First-principles data

formula; symmetry; case; expt.; functional; remark; ΔE_f [eV per atom]
trigonal Ga4Se3S; P3m1; -; -; DFT (LDA); doubtful: it includes the strain energy of another functional's geometry; -0.58
tetragonal Ag-Zn-Tl compound Ag6ZnTl; P4/mmm; -; -; DFT-PBE; -; 0.04
cubic niobium carbide; -; -; formation enthalpy = -138.9 kJ/mol (298 K); DFT-PBE; doubtful: it includes the strain energy of another functional's geometry; -0.60
hexagonal CsAlSiO4; P63; -; -; DFT (LDA); doubtful: it includes the strain energy of another functional's geometry; -3.10
rhombohedral Ga4AlAs5 (gallium aluminum arsenide); R3m; -; -; PET-OMAD-S (machine-learned potential); -; -0.33
CuAuSn6Bi2; C2; -; -; MACE-MPA-0 (machine-learned potential); -; 0.00
tetragonal Cu2ZnPbS4 (copper zinc lead sulfide); I-42m; -; -; DFT-r2SCAN; -; -0.48
W6PtAl; Pm-3; -; -; DFT-PBE; doubtful: it includes the strain energy of another functional's geometry; -0.04
Sr2CaTi3O9; Cmmm; -; -; MACE-MPA-0 (machine-learned potential); -; -3.27
trigonal ditantalum boride; P-3m1; -; -; DFT-r2SCAN; doubtful: it includes the strain energy of another functional's geometry; -0.42
cubic potassium hexachloroniobate(V); F-43m; -; -; optB88-vdW; -; -1.75
monoclinic LaScTa2O8 (lanthanum scandium tantalum oxide); P2; -; -; rSCAN; -; -3.50
Sn5Si3; P3m1; -; -; DFT-r2SCAN; -; 0.21
monoclinic IrNi3GeSi3; Pm; -; -; DFT-PBE; doubtful: it includes the strain energy of another functional's geometry; -0.46
tetragonal Ca2ScAsO6; I4/m; -; -; DFT-PBE; doubtful: it includes the strain energy of another functional's geometry; -2.54
orthorhombic NaGe3P3; Pmc21; -; -; DFT-PBE; -; -0.20
Ti2N2O; Cmc21; -; -; DFT-r2SCAN; -; -2.07
monoclinic HfGe3O8; P2/m; -; -; SevenNet-l3i5 (machine-learned potential); -; -2.05
orthorhombic MgFeGaO4 (magnesium iron gallium oxide); Ccc2; -; -; PBE+U; -; -2.15
WTiC2; P-6m2; -; -; DFT-PBE; -; -0.39
Cu3AgBr4; P-43m; -; -; PBE+D3(BJ); doubtful: it includes the strain energy of another functional's geometry; -0.33
cubic NaLi2Sb (sodium lithium antimonide); Fm-3m; -; -; DFT-PBEsol; -; -0.61
trigonal RuCoPtSi6 (ruthenium cobalt platinum silicide); P-3m1; P-3m1 atomic arrangement with 33% mixed pairs; -; DFT-PBEsol; -; -0.48
rhombohedral AlGaMgS4 (aluminum gallium magnesium sulfide); R3m; -; -; DFT-PBE; -; -0.90
rhombohedral MnHfO3 (manganese hafnium oxide); R3c; -; -; DFT-PBEsol; not the ground state; -2.68
Cd2ZrSiO6; Fm-3m; -; -; DFT-PBEsol; -; -2.14
orthorhombic Nb3Co2Ni2Si5 (niobium cobalt nickel silicide); Pmm2; -; -; AM05; doubtful: it includes the strain energy of another functional's geometry; -0.44
orthorhombic Pt-Fe compound Pt2Fe3; Immm; -; -; MACE-MPA-0 (machine-learned potential); -; -0.16
orthorhombic Na2NiSi2O6; Fdd2; -; -; PBE+U; -; -2.58
orthorhombic Pt3Al3BC; Amm2; -; -; DFT-PBE; -; 0.13
orthorhombic zinc metasilicate; Imm2; space group Cm before optimization; ZnSiO3 (phase not stated): formation enthalpy = -1262 kJ/mol, or -2.616 eV/atom; RPBE; doubtful: it includes the strain energy of another functional's geometry; -1.83
rhombohedral Pb3Si4C3Ge4; R3m; -; -; DFT-PBEsol; doubtful: it includes the strain energy of another functional's geometry; 0.52